First-principles data

Compound  Symmetry  Method  Result
NiP2TeO8  P21/m  r2SCAN+U shifted to the HSE06 gap  onset of direct absorption at 1 per μm 5.03 eV; theoretical onset above band gap 0.05 eV; onset of direct absorption at 10 per μm 5.58 eV; direct absorption at 589 nm 0.00 per μm; efficiency of an ideal solar cell 0.5 μm thick by direct absorption 0.0 %
Rb2PuBr6  Fm-3m  r2SCAN+rVV10  sizes of spin moments (with spin-orbit coupling, Pu) 3.80 μB
RhPdPt2  P4/mmm  r²SCAN  mean Bader charge (Rh) 0.22 e; mean Bader charge (Pd) 0.12 e; mean Bader charge (Pt) -0.17 e
AsScTe  #129  r²SCAN  resistivity times mean free path along worst axis 46.6 ×10⁻¹⁶ Ω m²